| Compound | Space group | Case | Theory | Remark | Result |
|---|---|---|---|---|---|
| low-density amorphous InGaZnO$_4$ (5.24 g/cm³) | - | Ga atom (bonded to 4 O; 3.46 Å from the defect) at an O vacancy (charge +2; the missing O was bonded to 1 In, 1 Ga and 1 Zn; nearest metals Zn at 1.8 Å, In at 2.3 Å, Ga at 2.5 Å, Ga at 3.5 Å and In at 4.0 Å) | LAK on r2SCAN geometries | such values missed their lab check; a learned potential made the glass; includes a lasting rearrangement of the glass | ⁷¹Ga quadrupole coupling constant (C_Q) -17.1 MHz |
| hydroxylated α-cristobalite SiO$_2$(101) (single silanols, 4.9 OH/nm²) | - | band of the Si-O stretch of O bonded to Hf and Si (mixed with the bend of OH bonded to Hf and Si; one mode per cell) at the reacting site after the step O-HfCl2(OH)* + H2O → O-HfCl(OH)2* + HCl (earlier: HfCl4 binds at O-H and loses Cl as HCl, then H2O replaces the grafted group's Cl with OH, releasing HCl), A$_{cell}$ = 1.6 nm² | rev-vdW-DF2 | such values missed their lab check in r2SCAN+rVV10; the product may have lower forms | harmonic vibrational wavenumber ν̃ 991 cm^-1 |
| HfZrO4 | Pc | Ta on Hf's site, polar orthorhombic phase, Hf and Zr in alternate (001) planes, charge -1, spin 1, about C1 symmetry, nucleus: Ta with 7 O at 2.11 to 2.30 Å, part of the defect and with the most spin | r2SCAN on HSE06 geometries | - | site spin magnetisation (Voronoi-cell integration) 1.192 electrons |
| Hf at the Σ11 (113)[1-10] symmetric tilt grain boundary in fcc Cu | - | one solute atom per 0.85 nm² | r2SCAN | this method missed its lab check | solute binding energy at the most stable site relative to a substitutional site in bulk Cu, negative if bound -0.39 eV |
| splitting of chemisorbed CH$_3$CH$_2$C into adsorbed CH$_3$CHC and a hydrogen adatom on Al-terminated Ni$_2$Al$_3$(10$\bar{1}$1) | - | - | r2SCAN+rVV10//rev-vdW-DF2 | the same calculation in rev-vdW-DF2 missed its lab check | intrinsic activation energy of the surface step, from the adsorbed reactant 1.19 eV |
| gaseous Zr(NEtMe) | - | name: (ethylmethylamido)zirconium | binary-encounter-Bethe (BEB) theory on G0W0 levels//ωB97X-D3(BJ) | not checked against measurements; a ground state's spin is unsure | peak total electron-impact ionisation cross-section 18.9 Å²; position of the maximum in the electron ionisation cross-section 61 eV |
| restructured clean m-ZrO$_2$(001) after adsorption of 16.8 HF molecules per nm² | - | A = 1.07 nm² per surface cell | r2SCAN+rVV10 | a rebuilt layer, which a real surface needn't reach; from a provisional projection | avg. ICOHP (O–Zr back bonds, intact), before modification, surface O binding 1 added H -4.33 eV; final-state average ICOHP of the unbroken back bonds to Zr of surface O atoms having 1 added H neighbours -3.75 eV |
| Ru(0001) with no preadsorbed species | - | band of the C-C stretch of CH bonded to two C and Co (mixed with the bend of CH bonded to two C and Co; the higher in wavenumber of 2 such; 2 modes per cell) at the reacting site after the step CoCp(CO)2 → Co(C5H5)(CO)* + CO*, A$_{cell}$ = 1.0 nm² | r2SCAN+rVV10 | such values missed their lab check in r2SCAN+rVV10; the product may have lower forms | harmonic band position averaged over modes with intensities as weights 1370 cm^-1; harmonic frequency with H replaced by D 1338 cm^-1 |
| the gas-phase protolysis Ti(CH3O)3I + CH3OH → Ti(CH3O)4 + HI | - | - | ωB97M-V//ωB97X-D3(BJ) | this method missed its lab check on transition metals' reaction enthalpies | ΔH$_{rxn}$ at 298 K 22.8 kJ/mol; Gibbs free energy of the products relative to the reactants at 100 °C and 1 bar 26.6 kJ/mol; Gibbs free energy of the products relative to the reactants at 200 °C and 1 bar 28.2 kJ/mol; Gibbs free energy of the products relative to the reactants at 300 °C and 1 bar 29.8 kJ/mol; Gibbs free energy of the products relative to the reactants at 400 °C and 1 bar 31.4 kJ/mol |
| amorphous In-Ga-Zn oxide (In:Ga:Zn = 1:3:6) | - | Zn atom (bonded to 4 O; 3.02 Å from the defect) at interstitial H (charge +1; as a hydroxyl; nearest metals Zn at 2.5 Å, Ga at 2.7 Å, In at 2.8 Å, Zn at 3.0 Å and Zn at 3.1 Å) | LAK on r2SCAN geometries | such values missed their lab check; a learned potential made the glass; the sign means little, as η is near 1 | C_Q (e²qQ/h) of ⁶⁷Zn -14.9 MHz |
| CaO (bulk) | Fm-3m | etch reaction CaO(s) + 2 HCl(g) + pyridine(g) → CaCl2(py)(g) + H2O(g) (py = pyridine) | rev-vdW-DF2//r2SCAN+rVV10 | only r2SCAN+rVV10 has a lab check's verdict | overall reaction energy, normalized per atom removed -0.31 eV |
| hydroxylated α-Al2O3(0001), with 5.1 terminal OH and 5.1 bridging OH per nm² | - | recoil ejection of Al(OH) from the surface, whole Al(OH) group kicked along the outward surface normal, 3 Al–O bonds to the surface, group's Al atom 2.31 Å below the topmost atom, 1.37 nm² cell, 0 K | r2SCAN molecular dynamics | not checked against measurements | outward translational energy of desorbed Al(OH) (estimated, 14.98 eV recoil) 0.39 eV; outward translational energy of desorbed Al(OH) (estimated, 15.8 eV recoil) 1.34 eV |